First-principles data

Calculations on Ga1 N5 Sc4 (C2/m) with WC yield a hole effective mass mh* harmonically averaged over directions of 0.430 m_e. With GGA-PBEsol, we obtain for FeCoNi2 (Pmm2) a formation energy of -0.1 eV atom⁻¹. With PBE+D3(BJ), we obtain for TaSnS2Se2 (P3m1) (-2.4% biaxial strain in the (0001) plane) (remark: doubtful) a strain energy of 13.38 meV/atom. Calculations on Cu1 In1 O4 Sc2 (P-6m2) with GGA-PBEsol yield an average volume per atom of 13 Å³ per atom.